Simulation summary

With ωB97X-D3(BJ), we obtain for gaseous Cr(CO)5(OH2) (name: aquapentacarbonylchromium) a minimum center–ligand bond length r(Cr–C) of 1.848 Å, a maximum Cr–C distance (central atom to ligand) of 1.918 Å, a Cr–O distance (center to ligand) of 2.241 Å, a smallest C–Cr–C valence angle of 89 °, a largest carbon–chromium–carbon bond angle of 179 ° and a smallest carbon–chromium–oxygen angle of 88 °.